Calculated properties

PET-OMAD-S (machine-learned potential) run on Cu2CdSnSe4 (copper cadmium tin selenide) in Aem2 finished: ΔEf = -0.3 eV atom⁻¹
vdW-DF-cx run on Au4K2AsP in C2, C2 order finished: theoretical band gap Eg = 0.6 eV
DFT (LDA) run on CaZn2O3 in Immm (remark: doubtful: it includes the strain energy of another functional's geometry) finished: ΔEf = -2.2 eV atom⁻¹
WC run on A-La2O3 (remark: doubtful) finished: mh* (harmonic average over directions) = 1.533 m₀